First-principles data

| Crystal | Symmetry | System | Functional | Work function [eV] |
|---|---|---|---|---|
| Cu₄Y₅La | P4/mmm | (110) slab | r²SCAN | 3.12 |
| BeMo₂B | Amm2 | (120) slab | r²SCAN | 4.28 |
| Ni₄RbAs₃ | P4/mmm | (102) slab, spin-restricted | PBEsol | 3.98 |
| TaTmB₄ | Pbam | (211) slab | r²SCAN | 4.02 |
| IrSc₃C₄ | C2/m | (110) slab | r²SCAN | 3.60 |
| ordered Hf₀.₇₅Zr₀.₂₅ | P6₃/mmc | (213̄0) slab | r²SCAN | 3.37 |
| Ca3Ni2Sn7 | Cmmm | (100) surface, no spin | r²SCAN+rVV10 | 4.00 |
| Sr4Ru3O12 | Pmn21 | (010) surface | r²SCAN | 4.28 |